Task: estimate the SevenNet-l3i5 (machine-learned potential) result for a neutral Mo antisite on the Zr site (site 1 of 2) in HfZr$_{2}$MoB$_{8}$ [#47] (pure-element reservoirs, 24-atom supercell).
Answer: formation energy E$_{f}$ 2.10 eV

Q: What does PBEsol give for a neutral Sn vacancy defect (site 1 of 2) in SnC [#186] (C-rich environment, 32 atoms per supercell)?
A: The formation energy E$_{f}$ is 7.77 eV.